Calculations on S1 Sb8 Se1 Te10 [P$\bar{1}$] with revPBE+D3(BJ) yield a formation energy of -0.15 eV per atom.

With PBE, we obtain for Al$_3$Ru$_2$ [I4/mmm] a formation energy of -0.67 eV per atom.

With SevenNet-l3i5 (machine-learned potential), we obtain for Co$_3$B [Pnma] a formation energy of -0.23 eV per atom.

With PET-OMat-S+D3(BJ) (machine-learned potential), we obtain for Bi4AsTe4Cl [C2/m] a formation energy of -0.26 eV per atom.

Calculations on Sn$_3$SeTe$_2$ [P$\bar{3}$m1] with PBE+rVV10L (remark: doubtful: it includes the strain energy of another functional's geometry) yield a formation energy of -0.36 eV per atom.

Calculations on Au$_4$LiNaK$_2$S$_4$ [Imm2] with PBE yield a formation energy of -0.69 eV per atom.

Calculations on Ga$_5$N$_2$PAs$_2$ [Cm] with SevenNet-l3i5 (machine-learned potential) yield a formation energy of -0.17 eV per atom.

Calculations on Fe2Co2PdPtNi2 [R3m] with PBE yield a formation energy of 0.05 eV per atom.